Calculated properties

When a surface Ru atom (bonded to 9 Ru, and to Nb of the adsorbate; 0.1 Å below the adsorbate-free surface's top heavy atom) beside intact adsorbed NbCl5 on clean (0001) surface of ruthenium (0.99 nm⁻² coverage) is calculated with r²SCAN on r²SCAN+rVV10 geometries, the Bader charge on Ru in the ground state is -0.15 e and the Q_Bader of Ru (final state, incl. core-hole charge) is -0.42 e.

We ran r2SCAN on an extra Ru atom in amorphous W50Si20N30 (relaxed from the largest voids, mean over sites) (remark: a learned potential made the glass) and found that its atoms-in-molecules (AIM) charge on Ru at the saddle of the easiest diffusion jump is -0.56 e, its Bader atomic volume of Ru at the saddle point of the lowest-barrier jump is 16.6 Å³, its magnetic moment of Ru at the saddle point of the lowest-barrier hop is 0.0 μB and its Ru nearest-neighbor distance in the transition state of the easiest hop is 2.12 Å.